DFT results

According to PBEsol, Rb2TeCl4Br2 (space group I4/mmm) has a mh* (harmonic average over directions) of 1.233 m_e.
At the r²SCAN level, Cd5ZnSe3Te3 (space group P3m1) shows a ΔEf of -0.64 eV atom⁻¹.
According to SevenNet-0 (machine-learned potential), FeCuGa2 (space group P4/mmm) has a VRH shear modulus G of 29.64 GPa, a Young's modulus (Voigt–Reuss–Hill average) of 81.84 GPa, an elastic tensor component C11 of 150.7 GPa, an elastic tensor component C12 of 86.90 GPa, an elastic tensor component C13 of 104.4 GPa and an elastic tensor component C33 of 134.3 GPa.
At the PBEsol level, GdSn (space group Pm-3m) shows a mass density of 8.624 g cm⁻³, a nearest-neighbor distance averaged over all atoms of 3.256 Å, a lattice parameter a of 3.759 Å and a mean distance d_avg of the 8 nearest atoms from the Gd site of 3.256 Å.